DFT results

According to DFT-HSE06, the silicon–nitrogen complex (Si_Al–Nᵢ) in aluminum nitride (charge -1, spin 1/2, about C1 symmetry, nucleus: Al with 4 N at 1.86 to 1.90 Å, 4.98 Å from the atom with the most spin) (remark: this charge is never the stable one; the isotropic part lacks core polarization) has a principal ²⁷Al hyperfine coupling of smallest magnitude of 24.3 MHz, a ²⁷Al principal hyperfine constant A_ii (middle in magnitude) of 24.3 MHz and a principal ²⁷Al hyperfine coupling of largest magnitude of 27.5 MHz.
At the DFT-HSE06 level, the yttrium–oxygen complex (Y_Al–Oᵢ) in alpha-aluminum oxide (charge -1, spin 1/2, about C1 symmetry, nucleus: Al with 6 O at 1.84 to 2.04 Å, 1.9 Å from the atom with the most spin) (remark: this charge is never the stable one; the isotropic part lacks core polarization) shows a principal ²⁷Al hyperfine coupling of smallest magnitude of -10.3 MHz, a ²⁷Al principal hyperfine constant A_ii (middle in magnitude) of -12.3 MHz and a principal ²⁷Al hyperfine coupling of largest magnitude of -12.8 MHz.
According to DFT-HSE06, Al on Ge's site next to P on Ge's site in α-quartz GeO2 [P3121] (charge +1, spin 1/2, about C1 symmetry, nucleus: Al with 4 O at 1.69 to 1.85 Å, part of the defect, 1.85 Å from the atom with the most spin) (remark: HSE06, which gave the structure, may spread the hole too far; the isotropic part lacks core polarization) has a principal ²⁷Al hyperfine coupling of smallest magnitude of -25.1 MHz, a ²⁷Al principal hyperfine constant A_ii (middle in magnitude) of -27.6 MHz and a principal ²⁷Al hyperfine coupling of largest magnitude of -28.4 MHz.
At the DFT-HSE06 level, the aluminum–copper complex (Al_Hf–Cuᵢ) in monoclinic hafnia [P2₁/c] (charge +1, spin 1/2, about C1 symmetry, nucleus: Al with 5 O at 1.79 to 2.13 Å and 1 Cu at 2.49 Å, part of the defect, 2.49 Å from the atom with the most spin) (remark: the isotropic part lacks core polarization) shows a principal ²⁷Al hyperfine coupling of smallest magnitude of -4.14 MHz, a ²⁷Al principal hyperfine constant A_ii (middle in magnitude) of -6.31 MHz and a principal ²⁷Al hyperfine coupling of largest magnitude of -6.47 MHz.